First-principles data

r²SCAN gives the (100) facet of Zr3NbC (C2/m) an E_vac − E_F of 3.70 eV.
r²SCAN predicts that the (103) surface of UCo2Ge2 (I4/mmm) has an E_vac − E_F of 4.18 eV.
r2SCAN+rVV10 gives the (10-12) facet of Sc3N2S (P-3m1) an E_vac − E_F of 2.45 eV.
r²SCAN predicts that the (311) facet of ScW2 (Fd-3m) has an E_vac − E_F of 3.80 eV.
r2SCAN+D4 gives the (010) surface of Si2Te (Cmcm) an E_vac − E_F of 4.10 eV.
r²SCAN predicts that the (100) facet of ZrNi4Pt (F-43m) has an E_vac − E_F of 4.90 eV.
r²SCAN gives the (01-13) facet of Nb4W2Mo3 (P-3m1) an E_vac − E_F of 4.57 eV.
r2SCAN+rVV10 predicts that the (101) facet of Au2TeSe2 (C2/m) has an E_vac − E_F of 5.19 eV.
r²SCAN gives the (001) facet of Ni4Sn (Imma) an E_vac − E_F of 4.32 eV.
r²SCAN gives the (10-1) facet of NaGd2Te3 (C2/m) an E_vac − E_F of 3.11 eV.
r²SCAN predicts that the (131) facet of FeCo5 (Cmmm) has an E_vac − E_F of 5.06 eV.
r²SCAN predicts that the (021) facet of β-gallium has an E_vac − E_F of 4.04 eV. In the lab, Ga (A11, Cmce) shows a work function of 4.16 eV (photoelectric).